Crystal & Symmetry & System & Functional & Result & experiment \\
\hline
Rb₂TiAs₂ & Ibam & - & DFT-HSE06 & calculated least direct gap 0.92 eV & - \\
lithium hexafluoroarsenate(V) (LiAsF₆) & R3̄ & - & DFT-r2SCAN & density 3.53 g/cm³; energy above competing phases -133 meV/atom; cohesive energy 3.80 eV/atom & - \\
AuAlS₂ & Ibam & - & r2SCAN+D4 & density 5.55 g/cm³; energy above competing phases 46 meV/atom & - \\
K₂TlPb & I4̄2m & - & r2SCAN+rVV10 & calculated band gap 0.00 eV & - \\
AuReO₄ & Cmcm & - & DFT-r2SCAN & density 7.34 g/cm³; energy above competing phases 51 meV/atom; cohesive energy 4.92 eV/atom & - \\
Y₂IrPtP₂ & Imm2 & no spin & DFT-r2SCAN & density 9.19 g/cm³; states at Fermi level 0.394 per eV per atom & - \\
lithium aluminium sulfate (LiAl(SO₄)₂) & P4̄ & - & DFT-r2SCAN & density 2.14 g/cm³; cohesive energy 4.78 eV/atom & - \\
As₄S & Pmma & - & DFT-HSE06 & calculated least direct gap 1.38 eV & - \\
NaBCl4 & I-42m & - & r2SCAN+rVV10 & energy of formation -1.49 eV per atom & - \\
Cs₂LiF₃ & Cmcm & - & DFT-r2SCAN & electronic permittivity 2.27; lowest optical vibration at Γ -67 cm⁻¹; highest vibration at Γ, with the longitudinal shift 602 cm⁻¹ & - \\
Cu2ZnSnSe4 & Pmm2 & - & r2SCAN+rVV10 & calculated band gap 0.00 eV & Cu2ZnSnSe4 (kesterite, I-4): band gap = 1.0 eV (approximate value) \\
TiAsTe & Immm & - & DFT-r2SCAN & lowest plasma frequency of any direction 1.25 eV; highest plasma frequency of any direction 1.98 eV; root-mean-square Fermi velocity 4.33 10⁵ m/s; resistivity times mean free path 86.3 10⁻¹⁶ Ω m²; resistivity times mean free path, along the best axis 60.3 10⁻¹⁶ Ω m²; resistivity times mean free path, along the worst axis 136.7 10⁻¹⁶ Ω m² & - \\